| crystal | system | theory | remark | result |
|---|---|---|---|---|
| Cl-covered Ge(001)-2×1 | reaction SiCl2(g) + Cl* → SiCl3* (insertion in a surface bond) at a surface Ge atom, 2.56 nm² cell | r2SCAN+rVV10 | - | d(Si–Ge) at the TS (bond formed) 3.01 angstrom; d(Si–Cl) at the TS (bond formed) 2.63 angstrom; R(Ge-Cl) in the transition-state geometry, bond broken 2.26 angstrom; lower bound on the imaginary frequency of the transition state 57 cm-1 |
| (2×1)-reconstructed Si0.5Ge0.5(100) with each dimer atom capped by one Cl | reaction SiH4 → SiH3* + H* (opening one of the surface's Si-Ge bonds), A = 1.22 nm² per cell | r2SCAN+rVV10 | one random arrangement of the alloy | d_TS(Si–Ge) of the bond formed in the reaction 2.87 angstrom; d_TS(H–Si) of the bond formed in the reaction 1.58 angstrom; Si–H separation at the saddle point for the bond that breaks 1.63 angstrom; Ge–Si separation at the saddle point for the bond that breaks 3.26 angstrom; lower bound on the imaginary frequency of the transition state 206 cm-1 |